Simulation summary

aluminum nitride (AlN), native nitrogen interstitial adjacent to an yttrium atom occupying an aluminum lattice site, C1-symmetric defect with net charge +2
functional: PBEsol at r²SCAN's lattice
N–N bond length at the defect: 1.213 Å

hafnium oxide (HfO2) (space group Pca21), nitrogen atom occupying an oxygen lattice site adjacent to a nitrogen atom occupying an oxygen lattice site, C1-symmetry pair on oxygen sites with coordination numbers 3 and 4, Q = +3 e
functional: RPBE at r²SCAN's lattice
N–N bond length at the defect: 1.187 Å

C-type scandium oxide, nitrogen atom occupying an oxygen lattice site adjacent to a nitrogen atom occupying an oxygen lattice site, C2-symmetric defect with net charge +1
functional: HSE06 at r²SCAN's lattice
N–N bond length at the defect: 1.362 Å

rhombohedral lanthanum aluminate, nitrogen atom occupying an oxygen lattice site adjacent to a nitrogen atom occupying an oxygen lattice site, C1-symmetric defect with net charge +1
functional: DFT (r2SCAN)
N–N bond length at the defect: 1.408 Å
net μ_spin: 1 μ_B